Simulation summary

* AlGaAg2O4(10-10) surface in P-3m1, no. 164: the study of adsorption in HSE06 (starting from r²SCAN's structures) adsorption energy of CO by HSE06 -0.22 eV, adsorption energy of H2O by HSE06 -0.69 eV, adsorption energy of CO less that of H2O by HSE06 0.47 eV
* PtNb3Ta4(110) surface in P4/mmm, no. 123: the study of adsorption in HSE06 (starting from r²SCAN's structures) adsorption energy of CO by HSE06 -3.196 eV
* AlZr3N2 in P63/mmc, (10-10) surface: the study of adsorption in HSE06 (starting from r²SCAN's structures) adsorption energy of CO by HSE06 -1.721 eV
* ZnBeTe2 in I-42d, (110) surface, slab: large: the study of adsorption in HSE06 (starting from r²SCAN+rVV10's structures) adsorption energy of CO by HSE06 -0.66 eV
* MgCd4Te5 in I-4m2, (1110) surface: the study of adsorption in HSE06 (starting from r²SCAN+rVV10's structures) adsorption energy of CO by HSE06 -0.36 eV
* PbCs4Cl6(11-20) surface in R-3c, no. 167: the study of adsorption in HSE06 (starting from r²SCAN+rVV10's structures) adsorption energy of CO by HSE06 -0.08 eV
* ZnMg2P2(11-20) surface in P3m1, no. 156: the study of adsorption in HSE06 (starting from r²SCAN+rVV10's structures) adsorption energy of CO by HSE06 -0.25 eV
* Gd4Al4O11 in Pm, (010) surface: the study of adsorption in HSE06 (starting from r²SCAN's structures) adsorption energy of CO by HSE06 -1.71 eV
* GaInTe(01-11) surface in P3m1, no. 156: the study of adsorption in HSE06 (starting from r²SCAN's structures) (remark: on one of two sides that nearly tie) adsorption energy of CO by HSE06 -0.01 eV
* SnZn2GeN4(010) surface in Pmn21, no. 31: the study of adsorption in HSE06 (starting from r²SCAN's structures) adsorption energy of CO by HSE06 -0.31 eV
* Mo2SeS3(11-20) surface in P3m1, no. 156: the study of adsorption in HSE06 (starting from r²SCAN+rVV10's structures) adsorption energy of CO by HSE06 -1.70 eV
* Ti2Sc2O7(111) surface in C2/m, no. 12: the study of adsorption in HSE06 (starting from r²SCAN's structures) adsorption energy of CO by HSE06 -0.40 eV
* UNa2GeO6(112) surface in P42/m, no. 84: the study of adsorption in HSE06 (starting from r²SCAN's structures) adsorption energy of CO by HSE06 -0.11 eV
* Sb2AsSe2(20-1) surface in C2/m, no. 12: the study of adsorption in HSE06 (starting from r²SCAN+rVV10's structures) adsorption energy of CO by HSE06 -0.04 eV
* Cu2HgGeSe2S2 in C2, (100) surface: the study of adsorption in HSE06 (starting from r²SCAN's structures) adsorption energy of CO by HSE06 -0.40 eV
* AlSb2Te2Br4(101) surface in P-1, no. 2: the study of adsorption in HSE06 (starting from r²SCAN+rVV10's structures) adsorption energy of CO by HSE06 -0.13 eV
* VInO4-I(110) surface: the study of adsorption in HSE06 (starting from r²SCAN+rVV10's structures) adsorption energy of CO by HSE06 -0.25 eV
* chalcopyrite MgSiP2(110) surface in I-42d, no. 122: the study of adsorption in HSE06 (starting from r²SCAN+rVV10's structures) adsorption energy of CO by HSE06 -0.45 eV
* ScYSrTe4(100) surface in Pnma, no. 62, slab: large: the study of adsorption in HSE06 (starting from r²SCAN's structures) adsorption energy of CO by HSE06 -0.55 eV
* WNb(111) surface in Cmmm, no. 65: the study of adsorption in HSE06 (starting from r²SCAN's structures) adsorption energy of CO by HSE06 -2.568 eV
* MoTi(010) surface in Cmmm, no. 65: the study of adsorption in HSE06 (starting from r²SCAN's structures) adsorption energy of CO by HSE06 -2.829 eV
* patronite VS4(10-1) surface in C2/c, no. 15: the study of adsorption in HSE06 (starting from r²SCAN+rVV10's structures) adsorption energy of CO by HSE06 -0.03 eV
* Mo4Nd2O15(1-10) surface in P-1, no. 2: the study of adsorption in HSE06 (starting from r²SCAN's structures) adsorption energy of CO by HSE06 -0.30 eV
* ThGeO4(001) surface in I41/a, no. 88: the study of adsorption in HSE06 (starting from r²SCAN's structures) adsorption energy of CO by HSE06 -0.29 eV
* Mo3Ti3B4(122) surface in Amm2, no. 38: the study of adsorption in HSE06 (starting from r²SCAN's structures) adsorption energy of CO by HSE06 -2.688 eV
* Sb2Se2S(100) surface in Pnma, no. 62, slab: large: the study of adsorption in HSE06 (starting from r²SCAN+rVV10's structures) adsorption energy of CO by HSE06 -0.01 eV
* InMg2AgS4(010) surface in Pmn21, no. 31, slab: large: the study of adsorption in HSE06 (starting from r²SCAN's structures) adsorption energy of CO by HSE06 -0.30 eV
* K3GeTe3(010) surface in C2/c, no. 15: the study of adsorption in HSE06 (starting from r²SCAN+rVV10's structures) adsorption energy of CO by HSE06 -0.14 eV
* Ag2ZnSnTe4 in I-4, (100) surface: the study of adsorption in HSE06 (starting from r²SCAN's structures) adsorption energy of CO by HSE06 -0.30 eV
* Ba2ScPaO6 in Fm-3m, (100) surface: the study of adsorption in HSE06 (starting from r²SCAN's structures) adsorption energy of CO by HSE06 -0.20 eV
* PtMo(001) surface in Pmma, no. 51: the study of adsorption in HSE06 (starting from r²SCAN's structures) adsorption energy of CO by HSE06 -1.627 eV
* BeHg3Te4(001) surface in I-42m, no. 121, slab: large: the study of adsorption in HSE06 (starting from r²SCAN+rVV10's structures) adsorption energy of CO by HSE06 -0.02 eV